Simulation summary

crystal & symmetry & case & theory & remark & result & measured \\
\hline
WMo₃N₂ (tungsten molybdenum nitride) & Imm2 & (100) surface, film thickness 8.4 Å & PET-OMAD-S (machine-learned potential) & - & surface energy 2.00 J/m² & - \\
PdNiSi₂ (palladium nickel silicide) & P2₁/m & (110) surface, film thickness 8.6 Å & GGA-PBEsol & - & density of states within about 0.2 eV of the Fermi level 0.330 states/eV per atom & - \\
Li-Mg-Cd compound Li₄Mg₃Cd & R-3m & Au substitutional on Mg (14-fold site), 16.7% Au substitution & DFT-LDA & - & density of states within about 0.4 eV of the Fermi level 0.355 states/eV per atom & - \\
Pd-Pb compound PdPb₂ & I4/mcm & (101) surface, film thickness 6.7 Å & GGA-PBEsol & - & density of states within about 0.2 eV of the Fermi level 0.762 states/eV per atom & - \\
TiBr₃ (titanium bromide) & - & Pb substitutional on Ti in a sheet, 1-in-8 replacement & GGA-PBEsol & - & lattice constant a 6.459 Å; height between the outermost atoms 3.127 Å; mean distance from the doped site to its 6 nearest neighbours 2.922 Å; change in area per atom 6.705 % & - \\
HfPb₂Si₃N₈ & C2 & - & PET-MAD-S 1.6 (machine-learned potential) & - & elastic Debye temperature 445.0 K & - \\
MnAs (manganese arsenide) & Pnma & (100) surface, film thickness 10.8 Å & GGA-PBE & doubtful: it includes the strain energy of another functional's geometry & surface energy 1.52 J/m² & - \\
Cr₃TaCN₃ & P3m1 & - & GGA-PBEsol & - & energy of formation -0.58 eV per atom & - \\
PbSnSSe(11-20) surface & R3m & film thickness 12.6 Å & WC & - & surface energy 0.41 J/m² & - \\
brookite TiO₂(010) surface & Pbca & film thickness 4.6 Å & GGA-PBE & - & electron affinity 4.77 eV & TiO2 (rutile, P42/mnm): electron affinity = 4 eV (single crystal, vacuum-reduced n-type, derived using Au work function 4.9 eV, Au Schottky barrier height) \\
Bi-Pd compound BiPd & P6₃/mmc & (10-10) surface, film thickness 11.2 Å & GGA-PBE & - & mean distance to the nearest neighbour 2.834 Å; distance between the film's outermost nuclei 9.610 Å; shortest distance between two atoms 2.818 Å & - \\
Pd-Ni compound PdNi₂ & P-3m1 & - & EAM (force field) & - & volume 12.5 Å³ per atom & - \\
GeS & R3m & neutral vacant Ge site, 32-atom simulation cell & GGA-PBEsol & - & mean outward shift of the defect site's first shell of neighbours 0.030 Å; largest shift of a host atom 0.108 Å & - \\
Ti₂CSi(010) surface & Pmc2₁ & film thickness 14.1 Å & RPBE & - & work function 4.13 eV & - \\
Al₂GaAs₃ (aluminum gallium arsenide) & P3m1 & - & SCAN & doubtful: it includes the strain energy of another functional's geometry & energy of formation -0.53 eV per atom & - \\
MgZn₃SSe₃ & Pm & - & DFT-LDA & - & lattice constant a 7.915 Å; lattice constant b 3.947 Å; lattice constant c 11.15 Å & - \\
Ga5P4As & Imm2 & (100) surface, 5.9 Å film & HSE06@PBE & - & electron affinity 4.68 eV & - \\
Mo2AsP3 & Cm & - & PET-MAD-S 1.6 (machine-learned potential) & - & energy of formation -0.45 eV per atom & - \\
SiGe₇ & P-43m & - & Tersoff (force field) & - & bulk modulus 78 GPa & - \\
CdZnIn4O8 & F-43m & - & r2SCAN meta-GGA & - & lattice constant a 9.091 Å & - \\
Si3Ge2Sn & P3m1 & (11-20) surface, 8.0 Å film, hydrogen-capped & GGA-PBEsol & - & electron affinity 3.51 eV & - \\
CsCaBr₃ (cesium calcium bromide) & P6₃/mmc & (10-10) surface, film thickness 6.7 Å & MACE-MPA-0 (machine-learned potential) & - & surface energy 0.07 J/m² & - \\
scheelite-type ZrGeO₄(001) surface & - & film thickness 10.5 Å & r2SCAN meta-GGA & - & electron affinity 3.45 eV & - \\
Li₄Mn₃FeAs₄O₁₆ & Pm & - & r2SCAN meta-GGA & not the ground state & net moment 0.68 μB per atom & - \\